Simulation summary

DFT (LDA) gives HfO2 in the polar orthorhombic Pca2_1 phase (+3% biaxial strain relative to the polar phase's (101) plane, lowest-energy orientation for this phase) (remark: not checked against measurements) a shortest axis of the pseudocubic unit cell of 5.013 Å, an intermediate pseudo-cubic cell parameter of 5.127 Å and a longest pseudocubic lattice parameter of 5.196 Å.
r2SCAN+rVV10 predicts that a free-standing Hf0.5Zr0.5O2 slab (parent phase: monoclinic P21/c, orientation: (111), cation layers: 6) (Hf and Zr in alternate planes, bare, doped with 1 Ti for Hf per 49 Å² cell, dopants in the outermost cation layer) (remark: not checked against measurements) has a dissolution energy of rutile TiO2 with displaced host cations forming monoclinic HfO2 of -0.038 eV per Ti and a vacuum-level offset of the doped film minus that of the undoped film (dopant-side face relative to the opposite face) of 0.25 eV.
binary-encounter-Bethe (BEB) theory on Hartree-Fock orbitals with an ωB97M-V threshold predicts that gaseous BF2(NH3) (name: amminedifluoroboron) (remark: this method missed its lab check) has a maximum of the total ionization cross section σ_ion(E) for electron collisions of 6.57 Å².
ωB97M-V/SMD//B3LYP-D4 with no outer waters gives the aqueous conversion of [AsO2(C2O4)(OH)]²⁻ (distorted tetrahedral, singlet, ligand bound by 1 carboxyl O) to [As(C2O4)(OH)5]²⁻ (octahedral, singlet, ligand bound by 1 carboxyl O) (balanced by liquid water; ligand, in any protonation state: oxalate) (remark: not checked against measurements) a standard Gibbs free energy change at 25 °C of 19.0 kJ/mol.
DFT-r2SCAN predicts that an O atom (bonded to 3 In and 1 Ga; 3.14 Å from the defect) at an O vacancy (charge +2; the missing O was bonded to 2 In and 2 Ga; nearest metals Ga at 2.0 Å, Ga at 2.1 Å, In at 2.6 Å, In at 2.7 Å and In at 3.6 Å) in amorphous In-Ga oxide (In:Ga = 3:1) (remark: such values missed their lab check; a learned potential made the glass; the sign means little, as η is near 1) has an oxygen-17 quadrupolar coupling C_Q of -1.47 MHz and a quadrupolar asymmetry of 0.95.
HSE06 on r2SCAN geometries predicts that a Zn atom (bonded to 4 O; 3.99 Å from the defect) at an O vacancy holding one H (charge +1; as H on metal; the missing O was bonded to 3 In; nearest metals In at 2.0 Å, In at 2.3 Å, In at 2.3 Å, Zn at 3.0 Å and In at 3.4 Å) in amorphous ternary oxide containing indium and zinc in a mole ratio of 5 to 1 (remark: such values missed their lab check; a learned potential made the glass) has a zinc-67 quadrupolar coupling C_Q of 22.2 MHz.
RPBE//r2SCAN+rVV10 gives the reaction GaBr2* + F* + SiBr4(g) → GaBr3* + SiFBr3(g) at a top Ga atom (originally bonded to 5 F) on 5-fold site on the GaF3(01-12) surface (A = 2.01 nm² per surface cell) (remark: not checked against measurements; a state may be metastable) a ligand uptake energy (negative = exothermic) of -0.55 eV.
DFT-r2SCAN gives an H atom (neighbours Ga at 1.56 Å (which has 3 O); nearest O at 2.58 and 2.69 Å) at interstitial H (charge -1; as H on metal; nearest metals Ga at 1.6 Å, Ga at 2.4 Å, Zn at 3.0 Å, Zn at 3.2 Å and Zn at 3.3 Å) in amorphous Ga-Zn oxide (Ga:Zn = 1:2) (remark: such values missed their lab check, which had only other elements; a learned potential made the glass; usually not the lowest form at this charge; includes a lasting rearrangement of the glass) a ²H QCC (C_Q) of 0.077 MHz and a quadrupolar asymmetry of 0.07.
r2SCAN + transition-state theory with a kT/h prefactor predicts that an N vacancy near the interface of pseudomorphic Al0.25Ga0.75N on GaN(0001) (6.0 Å into the Al0.25Ga0.75N from interface 1, the Ga face, (0001), of GaN against Al0.25Ga0.75N, total charge +2, reaction: H in the N vacancy → the vacancy + H on a nearby anion) (remark: one path at one site in one model; not checked against measurements) has a log10 of the ZPE-corrected forward rate constant in s⁻¹ at 125 °C of -14.5, a log10 of the ZPE-corrected forward rate constant in s⁻¹ at 400 °C of -3.1, a decadic logarithm of the ZPVE-corrected rate constant of the reverse reaction in s⁻¹ at 125 °C of 5.8 and a decadic logarithm of the ZPVE-corrected rate constant of the reverse reaction in s⁻¹ at 400 °C of 9.0.
DFT-r2SCAN predicts that the (H_i–W_Hf) defect complex in HfZrO4 (hafnium zirconium oxide) in Pc, No. 7 (N↑ − N↓ equivalent to 2 μB at q = -1 and 1 μB at q = -2, higher-lying local minimum at q = -1) (remark: such energies were too low in their lab check) has a vertical absorption energy for exciting an electron from the defect at charge -2 to the conduction band of 1.87 eV.
r2SCAN+rVV10 predicts that the band of the bend of CH bonded to two C and Ru (mixed with the skeletal bend at CH bonded to two C and Ru; the 5th highest in wavenumber of 8 such; one mode per cell) at the reacting site after the step Ru(chd)(CO)3 → Ru(chd)(CO)2* + CO (chd = 1,3-cyclohexadiene) on α-cristobalite SiO2(101) slab bearing 4.9 single silanols (≡Si-OH) per square nanometer of surface (A_cell = 1.6 nm²) (remark: the product may have lower forms) has a weight of the assigned motion in the band of 45 %.
ωB97M-V/C-PCM//B3LYP-D4 predicts that the aqueous cleavage of the Si-O bond of SiF-O at a corner of the prism Si6O9, on the edge between its two triangles, whose other corners bear H (a cluster model of SiO2) by water (3 further explicit waters, in pure water, associative path) (remark: this method missed its lab check) has a ΔG‡ at 25 °C (maximum rise in G from the reactants or any prior minimum) of 65.9 kJ/mol and a per-bond log10 TST rate (rate in s⁻¹) in water alone at T = 25 °C of 1.3.
rev-vdW-DF2 gives the band of the in-plane vibration of H bonded to three Mo (the lower in wavenumber of 2 such; one mode per cell) at the reacting site after the step H2O → OH* + H* (H2O dissociates at a bond to H) on bare Mo(110) (1.1 nm² cell) (remark: not checked against measurements; the product may have lower forms) an IR band intensity per simulation cell (electric field along the surface normal) of 0.1 km/mol.
optB88-vdW//rev-vdW-DF2 predicts that the reaction Cu(P(CH3)3)(Cp)* → Cu(P(CH3)3)* + (Cp)* on Cu(111) (remark: the same calculation in rev-vdW-DF2 missed its lab check; no saddle, as the path falls straight to the products) has an Ea along the proposed path (from the adsorbed reactant) of 0.09 eV and a top of the proposed energy profile, with the gas-phase reactant as the zero of energy of -1.77 eV.
DD-r2SCAN gives the (H_i–Mg_C) defect complex in cubic diamond (C) (spin state with total moment 1 μB for defect charge 0 and 0 μB for defect charge -1) (remark: such values missed their lab check) a ΔE_rel at q = 0, initial geometry q = -1 of 0.18 eV, a Huang–Rhys factor for lattice relaxation after the charge-state change -1 → 0, evaluated in charge state 0 of 2.4, an effective mode energy in charge state 0, one-dimensional 0/-1 configuration coordinate of 75 meV, a ΔE_rel at q = -1, initial geometry q = 0 of 0.20 eV, a Huang–Rhys factor for lattice relaxation after the charge-state change 0 → -1, evaluated in charge state -1 of 2.6 and an effective mode energy in charge state -1, one-dimensional 0/-1 configuration coordinate of 77 meV.
r2SCAN+rVV10 predicts that an isolated slab with 6 metal-atom layers built from bulk antipolar Pbca ZrO2 in the (001) orientation (10.1 × 5.3 × 5.1 Å indexing cell, bare, 1 Zr replaced by Ge per 53 Å² cell, dopants in the second cation layer) (remark: this method missed its lab check) has a segregation energy per Ge atom from the film center, negative if favored of -0.664 eV per Ge.
HSE06 ΔSCF predicts that an O atom (bonded to 1 H at 0.99 Å, 1 Zn at 1.97 Å and 1 In at 2.16 Å; bonded to the added H; 6.3 Å into the amorphous InGaZn4O7 from the interface) at N on O's site with added H (charge +3; spin moment 1 μB; 5.8 Å into the amorphous InGaZn4O7 from the interface) in a stack of amorphous Al2O3 on amorphous InGaZn4O7 (remark: atoms' shifts narrowly missed their lab check; one small model of the interface; the mean of any spin-split line; includes a wider rearrangement of the stack; atoms move off their sites) has an EB − ⟨EB⟩ for O 1s (average taken inside the amorphous InGaZn4O7 without the defect) of 1.85 eV.
HSE06-D3(BJ)//r2SCAN+rVV10 predicts that the etch step (*N)Si(OH)3 + H2O(g) + H2O(g) → *NH + H2O(g) + Si(OH)4(g) (H2O breaking the last Si-N back bond, with a second H2O as the proton's relay; once the site has reacted with 2 H2O) on amorphous Si3N4 slab bearing 4.3 NH2 and 4.3 NH per square nanometer of surface (Si site with initial Si-O bond lengths of 1.62, 1.64 and 1.64 Å and Si-N of 1.75 Å, cleavage of the 1.75 Å bond, 1.16 nm² surface cell) (remark: not checked against measurements; one patch of a glass that a learned potential made; one site of one small amorphous model; the surface is metastable, as it has a lower form) has an energy change on co-adsorbing the two unreacted molecules (negative means bound) of -1.25 eV.
LAK with a full core hole on r2SCAN geometries predicts that the mean spectrum of 8 random O atoms in amorphous ternary oxide containing gallium and zinc in a mole ratio of 5 to 1 (no defects, quench #6, broadening = 1 eV, energy calibrated to expt. ZnO peak) (remark: such values missed their lab check; a learned potential made the glass) has an O K-edge onset energy (σ = 0.25 Mb) of 532.57 eV, an O K-edge absorption centroid position in the 528–548 eV window of 538.80 eV and an O K-edge absorption peak energy (single peak) of 534.5 eV.
LC-ωPBE-D3(BJ)/SMD//B3LYP-D4 gives the aqueous cleavage of the Si-Ge bond of Si(OH)-Ge at a corner of a ten-atom cage cut from silicon and capped with H, as on a (111) face, with Si elsewhere (a cluster model of SiGe) by OH⁻ (extra explicit H2O: 3, etchant: 1 mol/L, pathway: direct, no adduct) (remark: this method missed its lab check; ωB97M-V's barriers for Ge and SiGe are far above those from measured etch rates) a ΔG‡ at 25 °C (maximum rise in G from the reactants or any prior minimum) of 65.2 kJ/mol and a log₁₀(k_TST/s⁻¹) per bond (25 °C, [etchant] = 1 M) of 1.4.
r2SCAN+rVV10//rev-vdW-DF2 gives Rh(CH2CHCH2)(CO)* → Rh(CO)* + CH2CHCH2* on AlCl-precovered (4.9 nm⁻²) Al/Rh-terminated RhAl(110) (lateral cell area: 1.01 nm²) (remark: this method puts whole depositions too far uphill; an adsorbed state may be short-lived) a reaction energy E_rxn, non-interacting separate adsorbates of -0.56 eV.
B3LYP-D4/C-PCM predicts that transition state 2 in the aqueous-phase scission of the Si-Si bond of SiH2(SiH3)-SiH3, a cluster model of Si, by HF (6 further explicit waters, etchant at 1 mol/L, associative path; at this point: Si-Si breaks and H transfer) has a silicon–silicon separation along the bond to the leaving group of 3.273 Å and an abs(ν_imag) of 779 cm-1.
DFT-HSE06 predicts that B on Se's site in Ge4SeS3 in P-1 (an ordered alloy) (remark: this charge state isn't settled) has a d_min(B–S), q = +1 of 1.83 Å, an off-centre displacement of the B atom at charge +1 of 2.14 Å, a d_min(B–Ge), q = -3 of 2.10 Å and an off-centre displacement of the B atom at charge -3 of 0.19 Å.
PBEsol on r2SCAN geometries predicts that a single Ag atom inserted into an amorphous SiCN:H network with 39 at.% H (most stable site in each amorphous cell, cell-averaged) (remark: not checked against measurements; the glass is a bond-switching model; charge or spin leaves the guest in some cells; inside a band) has an E(2+/+) - E_VBM of -0.73 eV.